First-principles data

B11 TiAg (P4/nmm)
functional: r²SCAN
average DOS within approximately ±0.2 eV of the Fermi level: 0.401 states/eV per atom
mean Fermi speed: 4.536 10⁵ m/s

monoclinic As1 Ca6 I3 P2 (C2/m, No. 12)
functional: GGA-PBEsol
bulk modulus B: 36 GPa

tetragonal intermetallic TiRuAl (I4mm, No. 107)
functional: GGA-PBEsol
elastic tensor component C12: 118.2 GPa
elastic tensor component C13: 143.9 GPa
elastic tensor component C33: 209.2 GPa
elastic tensor component C44: 96.13 GPa
maximum local spin moment: 0.367 Bohr magnetons
ħω_p (directional average): 3.001 eV

TiSiO4 (I-4m2)
functional: rigid-ion Morse (force field)
elastic tensor component C44: 112.7 GPa
ν (Hill average): 0.325
polycrystalline longitudinal sound velocity: 9.496 km s⁻¹
transverse acoustic velocity vT in polycrystalline form: 4.839 km s⁻¹
Debye temperature (elastic): 744.9 K